AlIn$_{2}$Se$_{2}$S$_{2}$ (space group C2/m) | DFT-HSE06 | density of states within about 0.2 eV of the Fermi level: 0.203 states/eV per atom